An ordered monolayer of the thiol C12H23F3S (R-SH → RS* + ½ H2, R = 12,12,12-trifluorododecyl) on Cu(111) (clean surface) was studied in optB88-vdW on rev-vdW-DF2 geometries (remark: this kind of calculation missed its lab check; without the metal adatoms that real thiolates bind), where its packing density with the lowest energy per molecule (out of 3.04, 3.64 and 4.55) equals 3.04 molecules/nm².
An ordered monolayer of the carboxylic acid C7H6O2 (R-COOH → RCOO* + H*, R = phenyl, H* on a surface anion) on unmodified HfO2(001) in the monoclinic phase was studied in BEEF-vdW on rev-vdW-DF2 geometries (remark: this kind of calculation missed its lab check; at one density or more, includes a rearrangement of the surface), where its packing density with the lowest energy per molecule (out of 2.53 and 3.79) equals 2.53 molecules/nm².